| Crystal | System | Functional | Remark | Result |
|---|---|---|---|---|
| the reaction cyclo[CCH(O)CHCHCHCH]* → cyclo[CCCH(O)CHCHCH]* + H* on Rh(211) | - | harmonic transition-state theory on rev-vdW-DF2 | this method missed its lab check on barriers | log10 k_fwd (s⁻¹) at 200 °C 8.0; log10 k_fwd (s⁻¹) at 300 °C 8.9; log10 k_fwd (s⁻¹) at 400 °C 9.6; log10 of the site-normalized backward rate constant in s⁻¹ at unit coverages, 300 °C 6.6 |
| the reaction CH3C(CH)CH2* + O* → CH3C(CH)CH* + OH* on Mo(110) | - | harmonic transition-state theory on r²SCAN+rVV10//rev-vdW-DF2 | the same calculation in rev-vdW-DF2 missed its lab check on barriers | base-10 logarithm of the per-site forward rate constant in s⁻¹ at 200 °C and unit coverages -0.3; base-10 logarithm of the per-site forward rate constant in s⁻¹ at 300 °C and unit coverages 2.1; base-10 logarithm of the per-site forward rate constant in s⁻¹ at 400 °C and unit coverages 3.7; log10 of the site-normalized backward rate constant in s⁻¹ at unit coverages, 300 °C 7.2 |
| CCHCCO* → CCHC* + CO* on Ru(101̄5) | - | harmonic transition-state theory on rev-vdW-DF2 | this method missed its lab check on barriers | log10 k_fwd (s⁻¹) at 200 °C 9.4; log10 k_fwd (s⁻¹) at 300 °C 10.2; log10 k_fwd (s⁻¹) at 400 °C 10.7; log10 of the site-normalized backward rate constant in s⁻¹ at unit coverages, 300 °C 3.6 |
| the reaction Ir(EtCp)* + H* → Ir* + EtCpH* on Ir(211) | EtCpH: 1-ethylcyclopentadiene | harmonic transition-state theory on RPBE//rev-vdW-DF2 | the saddle is only one stage's, and another may be higher; DFT didn't follow the whole path | base-10 logarithm of the per-site forward rate constant in s⁻¹ at 200 °C and unit coverages -0.8; base-10 logarithm of the per-site forward rate constant in s⁻¹ at 300 °C and unit coverages 1.8; base-10 logarithm of the per-site forward rate constant in s⁻¹ at 400 °C and unit coverages 3.6; log10 of the site-normalized backward rate constant in s⁻¹ at unit coverages, 300 °C 5.1 |